Simulation summary

PET-OMat-S (machine-learned potential) predicts that WAg5Zn4 [P4/mmm] has a lowest zone-centre optic mode frequency (negative when imaginary) of 28.66 cm⁻¹. PBEsol predicts that AuRhO2 [P63/mmc] has a stiffness matrix element C33 of 365.4 GPa, a stiffness matrix element C44 of 29.97 GPa, a Poisson's ratio (Voigt–Reuss–Hill average) of 0.384, a longitudinal sound velocity v_l (polycrystalline) of 4.796 km/s, a transverse wave speed c_T in a polycrystalline solid of 2.079 km/s and a θ_D from the mean sound velocity of 299.8 K. HSE06 predicts that MnFePt3Ni3 [#12] has a bulk modulus K of 167 GPa. r2SCAN predicts that TaPt3 [#221] has a density of electronic states g(E) within roughly 0.2 eV on either side of the Fermi level of 1.220 states/eV per atom and a mean Fermi velocity ⟨v_F⟩ of 2.623 10⁵ m/s. HSE06 predicts that NaBaCoH6 [#216] (+2.25% shear strain between [110] and [001]) has a mean distance to the closest neighbouring atom of 1.794 Å, a shortest Co–neighbor distance in the first coordination shell of 1.547 Å and a d_max from Co to its first coordination shell of 1.549 Å. r2SCAN gives Pt4Cu3Al [I4/mmm] (+2% biaxial strain in the (001) plane) an atomic volume of 13.7 Å^3/atom. r2SCAN predicts that Co2Ni3Si10 [#71] has an atomic volume of 12.7 Å^3/atom. PBEsol gives Mn4Hg2SeTe5 [#8] an atomic volume of 30.6 Å^3/atom.